First-principles data

crystal, case, method, remark, "solution energy E_s per dissolved atom at the energetically preferred site, from O2 gas (spin S = 1) [eV]"
excess oxygen atom in a-Ta4N5, "averaged over cells, excluding ZPE", RPBE on rescaled r2SCAN geometries, "not checked against measurements; a most stable site has a host atom moved to another place, and a lower one may have been missed; a learned potential made the glass", -3.67